At the r2SCAN level, Sr$_{2}$Ag$_{4}$AuGa$_{3}$ in P$\bar{4}$m2 shows a lightness in the CIE L*a*b* color space of 88, a colour parameter a* of -1, a yellowness (b*) of 5 and a chroma (C*$_{ab}$) of 5.